Computed values

Compound & Space group & Case & Theory & Remark & Result \\
\hline
Ca₃CdO₄ & P4/mmm, no. 123 & - & PBE & doubtful: it includes the strain energy of another functional's geometry & formation energy per atom -2.61 eV/atom \\
HfTi₂ZrSe₇Te & - & two-dimensional (2D) nanosheet & PBEsol & - & mean NN distance 2.587 angstrom; thickness between the outermost atoms 3.510 angstrom; a 3.591 angstrom; unit-cell edge length b 12.59 angstrom; mean bond length at the Hf site for 6-fold coordination 2.639 angstrom; mean bond length at the Ti site for 6-fold coordination 2.579 angstrom \\